Computed values

Q: What does rev-vdW-DF2 give for Si/Ti-terminated Ti5Si3(0001) with one Ti atom 5.1 Å below the surface replaced by Zr?
A: The height of Zr relative to the top atomic plane of the clean surface is -5.09 Å, the Zr off-centering distance is 0.08 Å, the shortest Zr–Si distance is 2.62 Å, the shortest Zr–Ti distance is 3.15 Å, the Bader charge on Zr is 0.93 e and the maximum atomic displacement d_max in the host is 0.10 Å.

Task: estimate the rev-vdW-DF2 result for Zr in place of one Si atom 1.9 Å below the Si-terminated PtSi(011) surface (axes b < a < c).
Answer: height of Zr relative to the top atomic plane of the clean surface -1.96 Å, Zr off-centering distance 0.55 Å, shortest Zr–Pt distance 2.64 Å, shortest Zr–Si distance 2.89 Å, Bader charge on Zr 1.70 e and maximum atomic displacement d_max in the host 1.01 Å

Task: estimate the rev-vdW-DF2 result for Zr substituting for one Si atom in the top layer of the Ni/Si-terminated NiSi(010) surface (shortest axis b, longest axis c).
Answer: height of Zr relative to the top atomic plane of the clean surface 0.36 Å, Zr off-centering distance 0.59 Å, shortest Zr–Ni distance 2.50 Å, shortest Zr–Si distance 2.90 Å, Bader charge on Zr 1.35 e and maximum atomic displacement d_max in the host 0.19 Å